* Ni4Rh in #87, (110) surface, film 11.9 angstroms in thickness: r2SCAN meta-GGA surface energy per unit area 2.6 J/m^2
* SnAuPd3 in #15, (001) surface, film 6.9 angstroms in thickness: MACE-MPA-0 (machine-learned potential) surface energy per unit area 0.9 J/m^2
* Ga2Ir4SrGe4 in #121, (001) surface, film 4.5 angstroms in thickness: HISS (remark: doubtful: it includes the strain energy of another functional's geometry) surface energy per unit area 1.9 J/m^2
* SnSrF6 in #225, (001) surface, film 8.7 angstroms in thickness: SevenNet-l3i5 (machine-learned potential) surface energy per unit area 0.3 J/m^2
* Pd2In in Pnma, (010) surface, 6.3 Å film: DFT (PBEsol) surface energy per unit area 1.5 J/m^2
* CaP4 in #14, (010) surface, film 5.2 angstroms in thickness: vdW-DF3-opt2 (remark: doubtful: it includes the strain energy of another functional's geometry) surface energy per unit area 0.8 J/m^2
* MgAgSn in I4/mmm, (110) surface, 9.0 Å film: DFT (PBEsol) surface energy per unit area 0.7 J/m^2
* Ag5SF4 in #87, (100) surface, film 7.8 angstroms in thickness: HSE06 hybrid DFT (remark: doubtful: it includes the strain energy of another functional's geometry) surface energy per unit area 0.3 J/m^2
* PdCo2Ti2 in #127, (100) surface, film 10.1 angstroms in thickness: DFT (PBEsol) surface energy per unit area 2.4 J/m^2
* Ca4Se3 in #166, (11-20) surface, film 10.3 angstroms in thickness: r2SCAN meta-GGA surface energy per unit area 0.8 J/m^2
* MgInBi in F-43m, (110) surface, 9.9 Å film: WC (remark: doubtful: it includes the strain energy of another functional's geometry) surface energy per unit area 0.6 J/m^2
* Na2CsF3 in #71, (010) surface, film 6.9 angstroms in thickness: r2SCAN meta-GGA surface energy per unit area 0.3 J/m^2
* Hf3N in #182, (11-20) surface, film 11.0 angstroms in thickness: optPBE-vdW (remark: doubtful: it includes the strain energy of another functional's geometry) surface energy per unit area 2.6 J/m^2
* InMg2SrGe in #107, (100) surface, film 6.8 angstroms in thickness: HSE06 hybrid DFT (remark: doubtful: it includes the strain energy of another functional's geometry) surface energy per unit area 0.9 J/m^2
* TiBaO3 in #15, (110) surface, film 15.1 angstroms in thickness: optPBE-vdW (remark: doubtful: it includes the strain energy of another functional's geometry) surface energy per unit area 0.6 J/m^2
* MgLiCsS2 in #119, (100) surface, film 4.2 angstroms in thickness: r2SCAN meta-GGA surface energy per unit area 0.5 J/m^2
* Cu2V in #139, (100) surface, film 8.8 angstroms in thickness: AM05 (remark: doubtful: it includes the strain energy of another functional's geometry) surface energy per unit area 2.7 J/m^2
* PtCoZr4 in #97, (100) surface, film 9.7 angstroms in thickness: HSE06 hybrid DFT (remark: doubtful: it includes the strain energy of another functional's geometry) surface energy per unit area 1.8 J/m^2
* Cd2Cu2Ba2S5 in #12, (100) surface, film 6.6 angstroms in thickness: MACE-MPA-0 (machine-learned potential) surface energy per unit area 0.5 J/m^2
* MnFe2Co in P-6m2, (11-20) surface, 7.3 Å film: DFT (PBEsol) (remark: doubtful) surface energy per unit area 3.3 J/m^2
* Zn5Sc4Ca in #123, (110) surface, film 4.7 angstroms in thickness: DFT-LDA (remark: doubtful: it includes the strain energy of another functional's geometry) surface energy per unit area 1.4 J/m^2
* NiMnN2 in #122, (110) surface, film 9.0 angstroms in thickness: MS-PBEl (remark: doubtful: it includes the strain energy of another functional's geometry) surface energy per unit area 1.3 J/m^2
* Zn3Mg2S4Se in #8, (010) surface, film 7.8 angstroms in thickness: r²SCAN+D3(BJ)-ATM+SOC (remark: doubtful: it includes the strain energy of another functional's geometry) surface energy per unit area 0.7 J/m^2
* Tl2CO3 in #12, (001) surface, film 6.4 angstroms in thickness: TM (remark: doubtful: it includes the strain energy of another functional's geometry) surface energy per unit area 0.2 J/m^2